Computed values

We ran optB88-vdW on PtNb₂S₆ (#2) (Cm atomic arrangement) and found that its mean density of states in a window of roughly ±0.4 eV centred on EF is 0.452 states/eV per atom.